Simulation summary

compound; space group; system; functional; remark; result
InGa5P3Sb2As; Pm; -; PBE+D3(BJ); -; formation enthalpy -0.25 eV per atom
ordered Ba0.5Sr0.5Hf0.5Zr0.5O3; I-4, #82; -; HSE06@PBE; -; calculated direct band gap 5.474 eV
In2Al3SbAs4; P1; neutral Sb-on-Al antisite (site 1 of 3), 30-atom cell; r2SCAN+rVV10; doubtful; calculated E_gap (HOMO-LUMO) 0.351 eV
CaMg3H8; Immm, #71; -; GGA-PBE; -; "calculated largest spacing between adjacent energy levels near the Fermi level 3.001 eV; calculated E_gap (HOMO-LUMO) 3.001 eV"